[HSE06+D3] BaMg2SbAs [Pnma]: net magnetic moment = 0.00 μB per atom
[r2SCAN+DMFT at 600 K with a fixed double counting, paramagnetic] Ti2Co2NiCuIn2 [#115], double counting: fixed, bands: r2scan, kelvin: 600: paramagnet's gap by DMFT = 0.0 eV, paramagnet's largest lasting local moment along one axis by DMFT = 0.49 μB, largest instantaneous local moment along one axis by DMFT = 1.58 μB
[DFT-r2SCAN] LiBaB8 [#99]: volume = 10.3 Å³ per atom
[DFT-HSE06] K2LiSb3O9 [#34]: net magnetic moment = 0.00 μB per atom
[r2SCAN+rVV10] Cr2SeSI2 [#11]: shear modulus = 21 GPa, Young's modulus = 51 GPa
[DFT-r2SCAN] TbTiVN4 [#2]: density = 5.45 g/cm³, energy above competing phases = -4 meV/atom
[r2SCAN+rVV10] K2Ag3AuTe3 [C2/m]: density = 6.45 g/cm³, cohesive energy = 3.03 eV/atom
[DFT-r2SCAN] Ti2TcO6 [#10]: density = 5.02 g/cm³, cohesive energy = 6.39 eV/atom
[DFT-HSE06] PbNi4O8 [#2]: formation energy = -0.91 eV per atom
[DFT-r2SCAN] TiReO4 [#65]: largest atomic moment = 0.87 μB, magnetisation = 0.00 T, size of the spin polarisation at Fermi level = 0.00 %, lead of parallel spins over the best other order = -239.2 meV per magnetic atom
[r2SCAN+rVV10] Cr2SnSe5 [P-1]: density = 5.73 g/cm³, energy above competing phases = 12 meV/atom, cohesive energy = 3.73 eV/atom
[r2SCAN with spin-orbit coupling in second variation] vanadium(IV) telluride [#164]: orbital moment of the most magnetic atom in r2SCAN = -0.023 μB
[r2SCAN+U] BeMn8SiB10O24Te2 [#81]: net magnetic moment = 0.00 μB per atom
[DFT-r2SCAN] Fe7Si [Pm-3], (100) surface: surface energy = 2.16 J/m²
[r2SCAN+U] MnFe3O2(PO4)2 [#14]: volume = 11.3 Å³ per atom
[r2SCAN+rVV10] Ni2·H2O [#35]: calculated band gap = 0.00 eV
[DFT-r2SCAN] CuAlSn2 [#44]: formation energy = 0.14 eV per atom
[DFT-r2SCAN] tetragonal barium dicarbide: net magnetic moment = 0.00 μB per atom
[DFT-HSE06] MgAl6As4Te4 [#216]: net magnetic moment = 0.00 μB per atom
[diffusion Monte Carlo on cohesion (with LDA's fixed nodes)] aluminium antimonate [#65]: cohesive energy by diffusion Monte Carlo = 5.25 eV per atom
[DFT-r2SCAN] Cu2ScAlCr8S16 [#115]: net magnetic moment = 0.00 μB per atom
[r2SCAN+rVV10] Ni3InP5 [#6]: net magnetic moment = 0.00 μB per atom
[DFT-r2SCAN] WFe2CoP2 [#31], (110) face: surface energy = 2.01 J/m²
[DFT-r2SCAN] BaPrZnSbO6 [#146]: density = 7.04 g/cm³, energy above competing phases = 36 meV/atom